HSE06+D3 gives La2SnBr2 (R-3m) (-2% biaxial strain in the (0001) plane) a strain along the (0001) plane normal of 1.894 %.
r²SCAN gives Li$_{14}$P$_2$N$_6$O$_3$ (#147) ((0001) in-plane biaxial strain of +2.4%) a strain along the (0001) plane normal of -1.316 %.
HSE06+D3 gives Ga6Al2Se5S3 (P3m1) (+1.5% biaxial strain in the (0001) plane) a strain along the (0001) plane normal of -0.263 %.
r²SCAN predicts that 21H-SiC (#156) ((0001) in-plane biaxial strain of +3%) has a strain along the (0001) plane normal of -0.503 %.
r2SCAN+D3(BJ) gives Bi$_3$S$_4$ (#166) ((0001) in-plane biaxial strain of +1.6%) a strain along the (0001) plane normal of -2.266 %.
HSE06+D3 predicts that LaFCl$_2$ (#194) ((0001) in-plane biaxial strain of -0.8%) has a strain along the (0001) plane normal of 0.493 %.
r²SCAN gives Hf2NiCu3AlGa (P3m1) (+0.75% biaxial strain in the (0001) plane) a strain along the (0001) plane normal of -0.457 %.
r²SCAN predicts that Zn$_7$PbO$_8$ (#156) ((0001) in-plane biaxial strain of +3%) has a strain along the (0001) plane normal of -2.801 %.
r²SCAN gives Mo$_2$W$_3$Ta$_2$ (#166) ((0001) in-plane biaxial strain of -1%) a strain along the (0001) plane normal of 1.202 %.
r²SCAN predicts that HfCu$_2$P$_2$ (#164) ((0001) in-plane biaxial strain of -1%) has a strain along the (0001) plane normal of 0.719 %.
r²SCAN gives HfZr2Co9 (R-3m) (-1% biaxial strain in the (0001) plane) a strain along the (0001) plane normal of 0.728 %.
PBEsol predicts that IrPt4Ag3 (P3m1) (+1% biaxial strain in the (0001) plane) has a strain along the (0001) plane normal of -0.936 %.
r²SCAN gives Nb4GaC3 (P63/mmc) (+1.6% biaxial strain in the (0001) plane) a strain along the (0001) plane normal of -1.265 %.
r²SCAN predicts that PbInSb (#186) ((0001) in-plane biaxial strain of +3%) has a strain along the (0001) plane normal of -2.592 %.
r2SCAN+D3(BJ) gives CdGeTeO$_6$ (#162) ((0001) in-plane biaxial strain of -1%) a strain along the (0001) plane normal of 0.893 %.
r2SCAN+rVV10 predicts that As2Ga2S3Te3 (R3m) (+0.5% biaxial strain in the (0001) plane) has a strain along the (0001) plane normal of -0.519 %.
PBEsol predicts that Co$_2$Fe$_3$ (#164) ((0001) in-plane biaxial strain of -4.5%) has a strain along the (0001) plane normal of 4.553 %.
rev-vdW-DF2 gives ordered MoS$_{0.5}$Te$_{1.5}$ (#156) ((0001) in-plane biaxial strain of +1%) a strain along the (0001) plane normal of -0.465 %.
HSE06+D3 predicts that SiP$_2$O$_6$F$_2$ (#147) ((0001) in-plane biaxial strain of -1.5%) has a strain along the (0001) plane normal of 2.006 %.
r²SCAN predicts that SnGe$_3$Si$_{10}$ (#160) ((0001) in-plane biaxial strain of -2%) has a strain along the (0001) plane normal of 0.933 %.
r²SCAN predicts that 9R-RuBaO$_3$ ((0001) in-plane biaxial strain of -2%) has a strain along the (0001) plane normal of 1.182 %.
r2SCAN+D3(BJ) gives GaBiSe2Te (P3m1) (-0.8% biaxial strain in the (0001) plane) a strain along the (0001) plane normal of 0.583 %.
r²SCAN gives Al$_2$In$_3$N$_2$P$_3$ (#160) ((0001) in-plane biaxial strain of -2%) a strain along the (0001) plane normal of 1.107 %.
r²SCAN gives AlPtSr$_2$ (#160) ((0001) in-plane biaxial strain of +2.4%) a strain along the (0001) plane normal of -2.157 %.
r²SCAN gives Y3PSb2 (P-3m1) (+0.75% biaxial strain in the (0001) plane) a strain along the (0001) plane normal of -0.614 %.
HSE06 gives Y$_2$C$_3$N$_6$ (#167) ((0001) in-plane biaxial strain of +2.4%) a strain along the (0001) plane normal of -1.258 %.
HSE06+D3 gives ordered In$_{0.75}$Ga$_{0.25}$Se (#160) ((0001) in-plane biaxial strain of +1%) a strain along the (0001) plane normal of -0.630 %.
r²SCAN predicts that Pt$_2$CoTi$_3$Si$_3$ (#156) ((0001) in-plane biaxial strain of -1%) has a strain along the (0001) plane normal of 1.071 %.
r²SCAN gives Mn5CoNi (R3m) (-1% biaxial strain in the (0001) plane) a strain along the (0001) plane normal of 0.543 %.
PBEsol gives Fe$_5$Si (#189) ((0001) in-plane biaxial strain of +0.5%) a strain along the (0001) plane normal of -0.343 %.
HSE06+D3 predicts that AlGa$_7$Se$_5$S$_3$ (#156) ((0001) in-plane biaxial strain of +2.25%) has a strain along the (0001) plane normal of -1.715 %.
r2SCAN+rVV10 gives NiPtF$_2$ (#166) ((0001) in-plane biaxial strain of +2.4%) a strain along the (0001) plane normal of -1.485 %.